Compound & Symmetry & Functional & Average DOS within approximately ±0.2 eV of the Fermi level [states/eV per atom] & Fermi velocity averaged over the Fermi surface [10⁵ m/s] \\
\hline
rock-salt VN & Fm-3m & r2SCAN meta-GGA & 0.828 & 4.482 \\